DFT results

* Cl6Cs2MgV (space group P-3m1): r2SCAN+U+rVV10 calculated E_g^dir 3.48 eV
* MnO3Zn (space group Pnma): HSE06 hybrid DFT calculated E_g^dir 3.09 eV
* AgAsOS (space group P21): HSE06 hybrid DFT calculated E_g^dir 2.84 eV, calculated E_gap with SO coupling 2.79 eV
* CsF6RhSr (space group Imma): HSE06 hybrid DFT calculated E_g^dir 3.35 eV, calculated E_gap with SO coupling 3.32 eV
* C9H12N4O3 (space group P-1): r2SCAN+rVV10 calculated E_g^dir 4.34 eV
* Cl6In2KPu (space group R3): HSE06 hybrid DFT calculated E_g^dir 3.48 eV
* Nb3SeBr3Cl4 (space group P3m1): HSE06 hybrid DFT calculated E_g^dir 1.67 eV, calculated E_gap with SO coupling 1.67 eV
* At3Na7O2 (space group I4/mmm): HSE06 hybrid DFT calculated E_g^dir 2.82 eV, calculated E_gap with SO coupling 2.53 eV, calculated lowest direct bandgap including spin-orbit interaction 2.53 eV
* Cl7Na3U (space group P1): HSE06 hybrid DFT calculated E_g^dir 3.25 eV
* Ca4Mn2O7 (space group Cmce): HSE06 hybrid DFT calculated E_g^dir 3.79 eV
* AgBS2 (space group I-42d): HSE06 hybrid DFT calculated E_g^dir 3.14 eV, calculated E_gap with SO coupling 2.99 eV
* F12Ga3K2Na (space group R-3m): HSE06 hybrid DFT calculated E_g^dir 7.85 eV, calculated E_gap with SO coupling 7.80 eV
* AgCsF4Rb2 (space group Cmcm): r2SCAN meta-GGA calculated E_g^dir 3.31 eV
* CeK3O6Sb2 (space group P-3m1): r2SCAN+U calculated E_g^dir 0.86 eV, calculated E_gap with SO coupling 0.82 eV
* C6H8CaO7 (space group C2/m): r2SCAN+rVV10 calculated E_g^dir 1.57 eV
* EuO8RbW2 (space group C2/c): HSE06 hybrid DFT calculated E_g^dir 3.34 eV
* LiSr2InBr6 (space group R3): HSE06 hybrid DFT calculated E_g^dir 4.04 eV, calculated E_gap with SO coupling 3.98 eV
* N9OSi5Y3 (space group Pbcm): r2SCAN meta-GGA calculated E_g^dir 3.47 eV
* Na2TlSn2Cl7 (space group Imm2): HSE06 hybrid DFT calculated E_g^dir 2.48 eV, calculated E_gap with SO coupling 2.35 eV, calculated lowest direct bandgap including spin-orbit interaction 2.35 eV
* FMnO4S (space group C2/c): HSE06 hybrid DFT calculated E_g^dir 1.76 eV
* CeKNO (space group R3m): r2SCAN meta-GGA calculated E_g^dir 2.02 eV
* Br8CdNa2U (space group P2/m): HSE06 hybrid DFT calculated E_g^dir 3.05 eV
* C6H14N4O8S2 (space group Cc): HSE06 hybrid DFT calculated E_g^dir 4.65 eV, calculated E_gap with SO coupling 4.65 eV
* CrHgO6Pu (space group P2_1/c): HSE06 hybrid DFT calculated E_g^dir 2.59 eV
* AgF7Sr3 (space group Cmcm): r2SCAN meta-GGA calculated E_g^dir 2.87 eV
* FeO6PdTe (space group C2): HSE06 hybrid DFT calculated E_g^dir 1.35 eV, calculated E_gap with SO coupling 1.34 eV
* Al2MgO6Ti (space group R3): HSE06 hybrid DFT calculated E_g^dir 5.30 eV, calculated E_gap with SO coupling 5.23 eV
* GeNd2O5 (space group P2_1/c): HSE06 hybrid DFT (remark: 4f levels left out) calculated E_g^dir 5.69 eV
* AsNbO5 (space group Pna2_1): r2SCAN meta-GGA calculated E_g^dir 3.39 eV
* C9H20LiN3O2S (space group P-1): HSE06 hybrid DFT calculated E_g^dir 5.23 eV, calculated E_gap with SO coupling 5.20 eV
* O5Rb3Ru (space group P3_121): HSE06 hybrid DFT calculated E_g^dir 1.68 eV
* As4Ca5P4 (space group C2/m): r2SCAN meta-GGA calculated E_g^dir 1.31 eV